Computed values

formula  symmetry  system  method  result
Z phase (CrTaN)  -  +0.5% biaxial strain in the (100) plane  MACE-MPA-0 (machine-learned potential)  wavenumber of the lowest-lying optical phonon at the Brillouin zone centre (negative if imaginary) 74.16 cm^-1
Cu5Ru  Cmmm  -  r2SCAN  wavenumber of the lowest-lying optical phonon at the Brillouin zone centre (negative if imaginary) 143.1 cm^-1
Mo2RuIr5Al4  I4/mmm  -1.6% uniaxial strain along [100]  PBEsol  wavenumber of the lowest-lying optical phonon at the Brillouin zone centre (negative if imaginary) 100.8 cm^-1
C15 Cr2Ti  -  -3% biaxial strain in the (001) plane  r2SCAN  wavenumber of the lowest-lying optical phonon at the Brillouin zone centre (negative if imaginary) 231.5 cm^-1
Al2AsSb  R3m  -  PET-OMat-S (machine-learned potential)  wavenumber of the lowest-lying optical phonon at the Brillouin zone centre (negative if imaginary) 42.87 cm^-1; average lattice thermal conductivity at 300 K 25.21 W m⁻¹ K⁻¹; κ_L perpendicular to c at 300 K 29.06 W m⁻¹ K⁻¹; mean phonon thermal conductivity κ_ph at 300 K, excluding phonon-isotope scattering 25.48 W m⁻¹ K⁻¹
Ta2PdAuAl2  C2/m  -  r2SCAN  wavenumber of the lowest-lying optical phonon at the Brillouin zone centre (negative if imaginary) 57.94 cm^-1
Na2N3I  P4/mbm  -  SevenNet-l3i5 (machine-learned potential)  wavenumber of the lowest-lying optical phonon at the Brillouin zone centre (negative if imaginary) -32.78 cm^-1
InB4NAs4  R3m  -  PET-MAD-S 1.6 (machine-learned potential)  wavenumber of the lowest-lying optical phonon at the Brillouin zone centre (negative if imaginary) 62.66 cm^-1
Zn4HgTe4S  I-4  -  Stillinger-Weber (force field)  wavenumber of the lowest-lying optical phonon at the Brillouin zone centre (negative if imaginary) 73.22 cm^-1
AuBiO2  C2/m  -  PBEsol  wavenumber of the lowest-lying optical phonon at the Brillouin zone centre (negative if imaginary) 48.87 cm^-1; average electronic part of the relative permittivity 7.213; isotropically averaged refractive index n(λ → ∞) 2.686
SnAlTi2  I-4m2  -  PET-OMat-S (machine-learned potential)  wavenumber of the lowest-lying optical phonon at the Brillouin zone centre (negative if imaginary) 141.7 cm^-1
SrSn2  P-3m1  -  PBEsol  wavenumber of the lowest-lying optical phonon at the Brillouin zone centre (negative if imaginary) 103.0 cm^-1
La3FeSb  P4mm  -  MACE-MPA-0 (machine-learned potential)  wavenumber of the lowest-lying optical phonon at the Brillouin zone centre (negative if imaginary) 50.55 cm^-1
Al2InP3  I-4m2  at 4 GPa  PBEsol  wavenumber of the lowest-lying optical phonon at the Brillouin zone centre (negative if imaginary) 78.44 cm^-1; average lattice thermal conductivity at 300 K 26.61 W m⁻¹ K⁻¹; κ_L perpendicular to c at 300 K 31.07 W m⁻¹ K⁻¹; mean phonon thermal conductivity κ_ph at 300 K, excluding phonon-isotope scattering 26.66 W m⁻¹ K⁻¹
ScKS2  P-3m1  -  LDA  wavenumber of the lowest-lying optical phonon at the Brillouin zone centre (negative if imaginary) 110.7 cm^-1
TiHfSe2Te2  P2/m  -  r2SCAN+D3(BJ)  wavenumber of the lowest-lying optical phonon at the Brillouin zone centre (negative if imaginary) -94.91 cm^-1
GaAl3B2P6  P3m1  -  PET-OMAD-S (machine-learned potential)  wavenumber of the lowest-lying optical phonon at the Brillouin zone centre (negative if imaginary) 60.17 cm^-1; average lattice thermal conductivity at 300 K 22.01 W m⁻¹ K⁻¹; κ_L perpendicular to c at 300 K 25.11 W m⁻¹ K⁻¹; phonon thermal conductivity along the c-axis at 300 K 15.80 W m⁻¹ K⁻¹; mean phonon thermal conductivity κ_ph at 300 K, excluding phonon-isotope scattering 22.32 W m⁻¹ K⁻¹
Nb4CN  P-3m1  -  BEEF-vdW  wavenumber of the lowest-lying optical phonon at the Brillouin zone centre (negative if imaginary) 79.47 cm^-1
wurtzite boron phosphide  P63mc  -  PBEsol  wavenumber of the lowest-lying optical phonon at the Brillouin zone centre (negative if imaginary) 209.7 cm^-1
CuMoCo  P4/nmm  on the lattice of TiMoCu  PET-OMat-S (machine-learned potential)  wavenumber of the lowest-lying optical phonon at the Brillouin zone centre (negative if imaginary) 51.19 cm^-1
Rb2AcBiS4  P2/m  at 6 GPa  r2SCAN  wavenumber of the lowest-lying optical phonon at the Brillouin zone centre (negative if imaginary) 41.66 cm^-1; average electronic part of the relative permittivity 5.471; isotropically averaged refractive index n(λ → ∞) 2.339
BaAl2PtSi  I4mm  -  PBEsol  wavenumber of the lowest-lying optical phonon at the Brillouin zone centre (negative if imaginary) 102.9 cm^-1; basal-plane resistivity due to electron-phonon scattering at 300 K 20.36 μΩ cm; phonon-induced electrical resistivity in the c direction at 300 K 43.71 μΩ cm; λ_ep 0.453; 300 K electron mean free path 6.801 nm
Sn2TiZrC4  P3m1  -  PBEsol  wavenumber of the lowest-lying optical phonon at the Brillouin zone centre (negative if imaginary) 61.60 cm^-1
monocalcium aluminate  P21/m  +1.6% biaxial strain in the (001) plane  rigid-ion Morse (force field)  wavenumber of the lowest-lying optical phonon at the Brillouin zone centre (negative if imaginary) 159.0 cm^-1